First-principles data

GFN1-xTB (tight binding) run on ordered W0.75Mo0.25S0.75Se1.25 in No. 156 (remark: doubtful: it relaxed to a cell whose proportions differ from the given one's by over 8%; without LO-TO splitting) finished: ω_max(Γ) = 418 1/cm